Calculated properties

* Hf$_4$Se$_5$S$_3$ (space group Pm, #6), Pm-type order, 46% pairs of dissimilar atoms: rVV10 total energy with respect to the Pm configuration with 54% unlike-atom pairs -0.762 meV atom⁻¹